* YTl2BiSe2S2 (space group P2/m): LAK energy of mixing from YTl2BiS4 and YTl2BiSe4 in the P2/m structure 3.587 meV/atom